Calculated properties

When Lu3Ag3Sn2Se8 (R-3m) is calculated with r2SCAN+rVV10, the mass per unit volume is 7.46 g/cm^3, the energy above the lowest-energy combination of other phases is 54 meV/atom and the cohesive energy of the solid is 4.33 eV/atom.

We ran r2SCAN+rVV10 on KF (Cmmm, No. 65) (without spin polarization) and found that its mass per unit volume is 2.36 g/cm^3 and its cohesive energy of the solid is 3.83 eV/atom. Measurements on KF (Fm-3m) find a cohesive energy of 3.77 eV per atom (enthalpy of atomisation). Measurements on KF (cubic, Fm-3m) find a density of 2.481 g/cm³.

We ran r2SCAN on CaGdAlO4 (I4mm) and found that its mass per unit volume is 6.02 g/cm^3, its energy above the lowest-energy combination of other phases is 5 meV/atom and its cohesive energy of the solid is 6.48 eV/atom.

When CoFeVO5 (C2/m, No. 12) is calculated with r2SCAN+U, the mass per unit volume is 3.89 g/cm^3 and the energy above the lowest-energy combination of other phases is 20 meV/atom.

We ran r2SCAN on KLiNiP2 (Cmcm, No. 63) and found that its mass per unit volume is 2.92 g/cm^3, its energy above the lowest-energy combination of other phases is 54 meV/atom and its cohesive energy of the solid is 3.36 eV/atom.

When Si2AsPH2 (P21, No. 4) is calculated with r2SCAN, the mass per unit volume is 2.73 g/cm^3, the energy above the lowest-energy combination of other phases is 57 meV/atom and the cohesive energy of the solid is 3.42 eV/atom.

When NbO2F (P3m1) is calculated with r2SCAN, the mass per unit volume is 3.65 g/cm^3 and the cohesive energy of the solid is 6.29 eV/atom. Experiment gives NbO2F (cubic, Pm-3m) a density of 4 g/cm³ (298 K).

We ran r2SCAN on SrMo6S8 (R-3) and found that its mass per unit volume is 5.25 g/cm^3, its energy above the lowest-energy combination of other phases is -41 meV/atom, its cohesive energy of the solid is 4.98 eV/atom and its density of states at the Fermi energy is 0.33 per eV per atom.

We ran r2SCAN on Sr3AgFe2O8 (Pmm2, No. 25) and found that its mass per unit volume is 5.74 g/cm^3, its energy above the lowest-energy combination of other phases is 37 meV/atom, its cohesive energy of the solid is 4.96 eV/atom and its density of states at the Fermi energy is 0.11 per eV per atom.

We ran r2SCAN+U+rVV10 on KMoCl4 (Cmc21) and found that its mass per unit volume is 2.87 g/cm^3.

We ran r2SCAN+rVV10 on AlSiTe3 (P-31m, No. 162) and found that its mass per unit volume is 4.97 g/cm^3, its energy above the lowest-energy combination of other phases is -25 meV/atom and its cohesive energy of the solid is 3.52 eV/atom.

We ran r2SCAN+U on FeCrO2(OH)2 (Cc) and found that its mass per unit volume is 4.46 g/cm^3 and its energy above the lowest-energy combination of other phases is 8 meV/atom.

When Zr2Nb3Ga3Sn (P63/mcm, No. 193) is calculated with PBE, the mass per unit volume is 7.79 g/cm^3, the energy above the lowest-energy combination of other phases is 237 meV/atom, the cohesive energy of the solid is 5.18 eV/atom and the density of states at the Fermi energy is 0.74 per eV per atom.

We ran r2SCAN on ScMgAg (P4/nmm, No. 129) and found that its mass per unit volume is 4.79 g/cm^3, its energy above the lowest-energy combination of other phases is 15 meV/atom, its cohesive energy of the solid is 3.04 eV/atom and its density of states at the Fermi energy is 0.37 per eV per atom.

We ran r2SCAN on Hf2TcOs (P4/mmm, No. 123) and found that its mass per unit volume is 15.72 g/cm^3, its cohesive energy of the solid is 7.46 eV/atom and its density of states at the Fermi energy is 0.669 per eV per atom.

When Sc2Pt5In4 (P3m1) is calculated with r2SCAN, the mass per unit volume is 12.27 g/cm^3, the energy above the lowest-energy combination of other phases is 18 meV/atom, the cohesive energy of the solid is 5.08 eV/atom and the density of states at the Fermi energy is 0.38 per eV per atom.

We ran r2SCAN+rVV10 on In2TeSe2 (I41md, No. 109) and found that its mass per unit volume is 5.04 g/cm^3, its energy above the lowest-energy combination of other phases is 7 meV/atom and its cohesive energy of the solid is 3.22 eV/atom.

We ran r2SCAN on CrNbVO6 (Cm, No. 8) and found that its mass per unit volume is 5.11 g/cm^3, its energy above the lowest-energy combination of other phases is 13 meV/atom and its cohesive energy of the solid is 6.19 eV/atom.

When alpha-CaH2 is calculated with r2SCAN, the mass per unit volume is 1.98 g/cm^3, the energy above the lowest-energy combination of other phases is -350 meV/atom and the cohesive energy of the solid is 2.92 eV/atom. Experiment gives it a density of 1.9 g/cm³ (orthorhombic, calculated from unit cell) and a cohesive energy of 2.75 eV per atom.

When CaMn2O4 (Ama2) is calculated with r2SCAN+U+rVV10, the mass per unit volume is 4.75 g/cm^3 and the energy above the lowest-energy combination of other phases is 28 meV/atom. Measurements on CaMn2O4 (marokite, Pbcm) find a density of 4.63 g/cm³ (calculated from X-ray cell).

We ran r2SCAN+U on KCrO2(AsO4) (P-1, No. 2) (without spin polarization) and found that its mass per unit volume is 2.78 g/cm^3.

When delta-TaN is calculated with r2SCAN, the mass per unit volume is 15.24 g/cm^3, the energy above the lowest-energy combination of other phases is 397 meV/atom, the cohesive energy of the solid is 7.33 eV/atom and the density of states at the Fermi energy is 0.37 per eV per atom. Measurements on it find a density of 15.6 g/cm³ (δ, fcc). Measurements on TaN (hexagonal, P-62m) find a cohesive energy of 7.8 eV per atom (atomization enthalpy at 298 K, thermochemical cycle).

When rock-salt BiSe is calculated with r2SCAN+rVV10, the mass per unit volume is 8.45 g/cm^3, the energy above the lowest-energy combination of other phases is 215 meV/atom, the cohesive energy of the solid is 2.77 eV/atom and the density of states at the Fermi energy is 0.74 per eV per atom. In experiments on BiSe (hexagonal, P-3m1), the density is 8.4 g/cm³.

When Nb3Co4Sb4 (P-43m, No. 215) is calculated with PBE, the mass per unit volume is 7.94 g/cm^3, the cohesive energy of the solid is 4.98 eV/atom and the density of states at the Fermi energy is 0.99 per eV per atom.

When Ba5In4Te4S7 (Imm2) is calculated with PBE, the mass per unit volume is 4.76 g/cm^3, the energy above the lowest-energy combination of other phases is -9 meV/atom and the cohesive energy of the solid is 3.81 eV/atom.

When Li10Mn2O7 (C2, No. 5) is calculated with PBE, the mass per unit volume is 2.67 g/cm^3 and the cohesive energy of the solid is 4.12 eV/atom.

When NaSbO3 (Cmcm, No. 63) is calculated with r2SCAN, the mass per unit volume is 5.43 g/cm^3, the energy above the lowest-energy combination of other phases is 52 meV/atom and the cohesive energy of the solid is 4.17 eV/atom. Experimentally, NaSbO3 (R-3) has a density of 4.8 g/cm³ (powder, commercial grade, about 95% pure).

We ran r2SCAN+U on Mn3InO5 (R3m) and found that its mass per unit volume is 5.31 g/cm^3 and its energy above the lowest-energy combination of other phases is 16 meV/atom.

When K2MgNi3O8 (C2/m) is calculated with r2SCAN+rVV10, the mass per unit volume is 3.89 g/cm^3 and the cohesive energy of the solid is 4.43 eV/atom.

We ran r2SCAN on CaPdGa (Pnma, No. 62) and found that its mass per unit volume is 5.96 g/cm^3, its energy above the lowest-energy combination of other phases is -16 meV/atom, its cohesive energy of the solid is 3.78 eV/atom and its density of states at the Fermi energy is 0.56 per eV per atom.

When (PCl3)(P4O9) (Cm) is calculated with r2SCAN, the mass per unit volume is 2.02 g/cm^3, the energy above the lowest-energy combination of other phases is 38 meV/atom and the cohesive energy of the solid is 4.45 eV/atom.

We ran r2SCAN on L10 MnGa (P4/mmm, No. 123) and found that its mass per unit volume is 7.33 g/cm^3, its energy above the lowest-energy combination of other phases is -55 meV/atom, its cohesive energy of the solid is 3.27 eV/atom and its density of states at the Fermi energy is 0.33 per eV per atom.